Within HSE06, hexagonal YPd₃Al₂ (space group No. 191) is found to have an electronic DOS in a window of about ±0.2 eV centered on the Fermi energy of 0.412 states/eV per atom.
Within GGA-PBEsol, cubic CaYAgIn (space group No. 216) is found to have an electronic DOS in a window of about ±0.2 eV centered on the Fermi energy of 0.551 states/eV per atom, a mean Fermi speed of 5.288 10⁵ m/s, a G_H of 24.37 GPa, an isotropic Young's modulus in the Voigt–Reuss–Hill (VRH) scheme of 63.86 GPa, an elastic tensor component C11 of 70.65 GPa and an elastic tensor component C12 of 48.83 GPa.
Within HSE06+D3(BJ), monoclinic HfTiSe₂Te₂ (space group No. 6) ((100) in-plane biaxial strain of +1%) is found to have an electronic DOS in a window of about ±0.2 eV centered on the Fermi energy of 0.168 states/eV per atom, a strain energy of 1.914 meV atom⁻¹ and an average in-plane stress (tensile positive) of 1.157 GPa.
Within OFR2, BaSr2Zn (space group P4mm) is found to have an electronic DOS in a window of about ±0.2 eV centered on the Fermi energy of 1.105 states/eV per atom.